DFT results

Ba2ZrTiO6 (space group Fm-3m), +1.5% uniaxial strain along [111] / TM / energy relative to the unstrained cell 2.357 meV/atom / uniaxial stress, positive in tension 3.737 GPa
thortveitite (Sc2Si2O7), -0.5% uniaxial strain along [001] / DFT-HSE06 / calculated smallest direct gap 6.586 eV